DFT results

[HISS] germanium, zinc interstitial defect, total magnetic moment 0 μB for q = +2 and 1 μB for q = +1 (remark: such barriers missed their lab check, and real ones can be far lower): classical barrier for hole capture at charge state +1 (configuration-coordinate diagram) = 0.81 eV, Marcus barrier height for hole trapping at the defect with charge +1 = 0.99 eV
[PBE0-D3(BJ)/SMD//B3LYP-D4] Si-Si cleavage by F⁻(aq) in SiGe modeled as the SiH(GeH3)(SiH3)-SiH3 cluster, 3 additional explicit H₂O, etchant at 1 mol L⁻¹, associative reaction path (remark: this method missed its lab check; no saddle was found, so a constrained structure stands in for it): Gibbs energy change from the separated reactants to transition state 2 (Si–Si bond scission) at 25 °C = 115.8 kJ mol⁻¹
[rev-vdW-DF2 on r2SCAN+rVV10 geometries] amorphous Na2Si2O5, reaction Na-O + H2O → Na-OH + H-O of one molecule with one Na-O bond, at one 2.23 Å bond picked as typical, with the attacked Na bonded to 5 O, and the leaving O to 1 Si and 3 Na at angles of 97°, 97° and 134° to the bond (remark: the same calculation in r2SCAN+rVV10 missed its lab check on reaction energies; a learned potential made the glass; other bonds change too; the search is unsure in glasses with a metal; the attacked bond doesn't fully break): E(product) − E(empty glass) − E(free molecule) = 0.53 eV
[r2SCAN+rVV10] polar orthorhombic (Pca21) Hf0.5Zr0.5O2 with Lu on 12.5% of the cation sites and Nb on 12.5% of the cation sites, stress-free, one quasi-random Hf12Zr12Lu4Nb4O64 cell, uniform polarization reversal with the polar and spacer layers swapping roles (remark: another path to the same state is lower): volume per cation at the transition state = 35.91 Å³, calculated band gap (at the transition state) = 3.86 eV
[PBE0-D3(BJ)] gas-phase reaction PMe2(OSiMe3) → PMe2 + OSiMe3 (remark: not checked against measurements): bond dissociation enthalpy, ΔH_298 = 398.8 kJ mol⁻¹, reaction entropy at a temperature of 298 K and a pressure of 1 bar = 186 J/(mol K)
[HSE06 on r2SCAN geometries] As-substituted 3C-SiC (F-43m) at a doping level of 1.5×10²¹ atoms/cm³ (3.12% of Si lattice positions), periodic charge-neutral doping, pristine r2SCAN lattice constants, SOC not included (remark: not checked against measurements): Fermi level relative to the conduction band minimum = 0.656 eV
[ωB97M-V/SMD//B3LYP-D4 with no outer waters] aqueous-phase [ZnCl3(H2O)]−, four-coordinate tetrahedral, total spin 0: highest occupied MO energy = -9.898 eV, lowest unoccupied MO energy (orbital may be spatially diffuse) = 0.844 eV, continuum solvation energy = -248.6 kJ mol⁻¹, electric dipole moment μ (centre-of-mass origin) = 7.91 D
[RPBE ΔSCF on r2SCAN+rVV10 geometries] bare (110) face of NiAl, Co atom (bonded to 7 C, and to Al of the surface) of intact adsorbed CoCp(CO)2, coverage 1.08 × 10¹⁴ cm⁻² (remark: its lab check passed, but had no case like this; its calibration, in a metal, may not carry over; less sure for a transition metal in a compound): E_B(Co 2p3/2) (E_F = 0, calibrated to one experimental line) = 779.06 eV
[optB88-vdW//PBE0-D3(BJ)] gas-phase reaction Al(EtCp) → Al(CH3) + cyclo[C(CH2)CHCHCHCH] (remark: not checked against measurements): heat of reaction, ΔH, at 298 K = 232.3 kJ mol⁻¹
[DFT-r2SCAN] monoclinic gallium(III) oxide, pair made of substitutional magnesium on the gallium site and substitutional nitrogen on the oxygen site, most favourable atomic arrangement for each defect charge (remark: the supercell may bias an open shell's anisotropy; not checked against measurements): biaxial strain coefficient of the formation energy ((001) plane, tensile strain positive) in charge state +3, Fermi energy at the valence-band maximum = -75 meV/%, strain sensitivity of the charged-state formation energy at the VBM, q = +3, uniaxial tensile stress along [100], signed per unit tensile strain = 53 meV/%
[LAK] interstitial H in a stack of amorphous Ta2O5 sandwiched between TiN(001) electrodes, 1.1 Å from the terminating plane of the electrode at interface 1, density per area 8.6×10¹³ cm⁻² (remark: one site in one model; the oxide holds a little charge at the Fermi level; only its sign was checked against measurements): Δφ_bn (positive if EWF rises) = -0.03 eV
[r2SCAN+rVV10] a-Si3N4 with 4.3 NH2/nm² and 4.3 NH/nm², reaction N-H* + Ru(PhEt)(Et-chd) → N-Ru(Et-chd)(PhEt·H)* (Ru(PhEt)(Et-chd) = (1-ethyl-1,4-cyclohexadiene)(ethylbenzene)ruthenium) at a full inhibitor layer of acetic acid (bound by AcOH + NH2* → C2H3O2* + NH3; 4.3 per nm²), less one molecule per cell,, lateral cell area: 1.16 nm² (remark: not checked against measurements; a spectator ligand has slipped on or left its metal; an unconfirmed saddle; its edge-sharing tetrahedra may be unusually reactive; one patch of a glass that a learned potential made; the slab has a lower form): apparent barrier (transition state vs. separated reactants) = 1.74 eV, shift of the transition-state energy by the inhibitor, inhibited less uninhibited surface, each at its best site = 0.78 eV
[optB88-vdW on rev-vdW-DF2 geometries] clean W(110) single-crystal surface, ordered monolayer of the carboxylic acid C13H10O2 (R-COOH → RCOO* + ½ H2, R = biphenyl-4-yl), areal density 4.72 nm⁻², 2-molecule supercell (remark: not checked against measurements): grafting energy per molecule from the vapour onto the ungrafted surface (favourable when negative) = -3.19 eV
[PBEsol on r2SCAN+rVV10 geometries] Al dopant on the Hf site at the 180° (010) domain wall in orthorhombic Pca2_1 Hf0.5Zr0.5O2, tetragonal pattern preserved, polar layers aligned, layered cation ordering alternating along c, charge state -1, defect at (0, 0, 0) in the nonpolar parent cell, one defect per 53 Å² of wall area, wall motion with O remaining inside its cation tetrahedron (remark: not checked against measurements; the wall slides freely from some places; uncorrected for its images' field, which can attract the wall): overall barrier to wall passage through the defect, lower-barrier direction = 0.458 eV, overall energy barrier for the domain wall to pass the defect, harder direction = 0.458 eV
[DFT-r2SCAN] Co at the fcc Cu Σ13 (320)[001] symmetric tilt boundary, solute replacing Cu at 1.3 Å from the GB plane, coverage of 1 atom per 0.69 nm² (remark: this method missed its lab check): dopant or impurity segregation energy, bulk Cu substitutional site as zero (negative if trapped) = 0.02 eV
[DFT-HSE06] silicon, pair made of gold at a substitutional site and indium at a substitutional site, total magnetic moment 1 μB for q = +1 and 2 μB for q = 0 (remark: the spin is unsure; such energies were too low in their lab check): vertical PL energy, conduction band electron captured by the defect at q = +1 = 0.85 eV, vertical excitation energy from the defect level to the CBM, initial charge state 0 = 1.00 eV, vertical emission energy for radiative capture of a hole by the defect in charge state 0 = 0.14 eV, E_opt (vertical), hole photoionization to the valence band from charge +1 = 0.29 eV
[DFT-r2SCAN] amorphous ternary oxide containing indium and zinc in a mole ratio of 1 to 3, Zn atom (bonded to 4 O; 3.99 Å from the defect) at an O vacancy holding one H (charge +1; as H on metal; the missing O was bonded to 1 In and 3 Zn; nearest metals Zn at 1.7 Å, In at 2.1 Å, Zn at 2.2 Å, Zn at 2.5 Å and Zn at 3.1 Å) (remark: not checked against measurements; a learned potential made the glass; without the cell's charged background, about 0.2 eV higher per unit of positive charge; with the core hole its sign may differ): initial-state contribution to the Zn 1s binding energy shift from the average over Zn atoms in the defect-free film = 0.53 eV, Zn 1s binding energy shift in the initial-state approximation, relative to the same atom without the defect = 0.40 eV
[dielectric-dependent range-separated hybrid r2SCAN] Au adatom on free-standing monolayer GaSe: most stable charge state for E_F at midgap = 0.00 e, q_max (stable charge states) = 1 e, minimum stable charge state = -1 e
[DFT-r2SCAN] amorphous In-Ga-Zn-O (In:Ga:Zn = 2:1:1), Ga atom (bonded to 5 O; 2.94 Å from the defect) at interstitial H (charge -1; as a hydroxyl; nearest metals In at 2.7 Å, In at 2.8 Å, In at 2.9 Å, Ga at 2.9 Å and Ga at 2.9 Å) (remark: such values missed their lab check; a learned potential made the glass; metals trap two of the electrons, and in HSE06 such forms are almost never as stable as charge +1; includes a lasting rearrangement of the glass): ⁷¹Ga QCC (C_Q) = 11.9 MHz, quadrupolar asymmetry = 0.27
[DFT (LDA)] wurtzite AlN with Zn on 8.33% of the cation sites and Ti on 8.33% of the cation sites, (0001) film at -2% biaxial strain, one quasi-random Al40Zn4Ti4N48 cell (remark: the same calculation in r2SCAN+rVV10 missed its lab check): electromechanical coupling factor kt² = 5.2 %
[RPBE on r2SCAN geometries] Rh on Ti's site in amorphous Ti35Al15N50, mean over sites (remark: not checked against measurements; a learned potential made the glass): E_sub (vs. bulk Rh and bulk Ti) = 2.77 eV
[DFT-r2SCAN] amorphous ternary oxide containing gallium and zinc in a mole ratio of 1 to 1, O atom (bonded to 2 Ga and 2 Zn; 3.57 Å from the defect) at interstitial H (charge +1; as a hydroxyl; nearest metals Zn at 2.4 Å, Zn at 2.4 Å, Zn at 2.5 Å, Ga at 2.6 Å and Ga at 2.7 Å) (remark: such values missed their lab check; a learned potential made the glass; includes a lasting rearrangement of the glass): C_Q (e²qQ/h) of ¹⁷O = 3.58 MHz, quadrupolar asymmetry = 0.39
[r2SCAN-D4/SMD//B3LYP-D4] aqueous cleavage of the Si-O bond of Si(OH)2-O in the ring Si(OH)2O(SiH2O)4 (a cluster model of SiO2) by water (helped by H3PO4), 3 additional H2O treated explicitly, etchant at 1 mol dm⁻³, associative route as a second alternative to the lowest found (remark: this method missed its lab check): Gibbs free energy of activation ΔG‡ at 25 °C for the greatest climb from the reactants or any previously reached minimum = 85.1 kJ mol⁻¹
[r2SCAN-D4/SMD//B3LYP-D4 with no outer waters and a literature proton hydration energy] aqueous half-reaction [Cu(NCS)(H2O)5]⁺ + e⁻ ⇌ [Cu(NCS)(H2O)3] + 2 H2O, ligand, in any protonation state: thiocyanate (remark: the same calculation in ωB97M-V/SMD missed its lab check; the method's mean absolute error on like measurements is 0.26 V): E° vs SHE = 0.49 V